Simulation summary

With r2SCAN+rVV10, we obtain for the PtGe(001)/ZnSe(100) interface (remark: this method failed a lab check: work of separation) a work of interfacial separation of 0.976 J/m2.